formula & symmetry & system & functional & remark & result \\
\hline
bare Ni(111) substrate & - & ordered monolayer of the carboxylic acid C12H24O2 (R-COOH → RCOO* + ½ H2, R = undecyl), grafting density 3.85 molecules/nm², 1 per simulation cell & r2SCAN+rVV10 on rev-vdW-DF2 geometries & not checked against measurements & reaction energy per molecule relative to the uncoated surface and gas-phase molecules (negative = favorable) -2.03 eV; work function of the surface without the monolayer 5.00 eV \\
rhodium monosilicide & Pnma & vacancy-mediated gold diffusion, Rh-substitutional, in a pair with V_Rh, axes chosen so that c > a > b & r²SCAN & not checked against measurements & vacancy–solute binding energy, positive for attraction 0.34 eV \\
α-gallium(III) nitride & - & beryllium substitutional on gallium adjacent to a sulfur substitutional on nitrogen, charge 0, atom: Be with 3 N at 1.75 to 1.76 Å and 1 S at 2.14 Å, part of the defect & r2SCAN ΔSCF & such values missed their lab check, which had only other elements & Be 1s XPS chemical shift vs. Be on the Ga site (q = -1) 0.43 eV \\
titanium diboride & P6/mmm & one C atom captured by the Ti monovacancy, C with 3 NN B, host B off-site, incl. E$_{f}$(V_Ti), relative to diamond and pure Ti & PBEsol on rescaled r2SCAN geometries & not checked against measurements & energy of solution ΔE$_{sol}$ (ZPE not included) 7.70 eV \\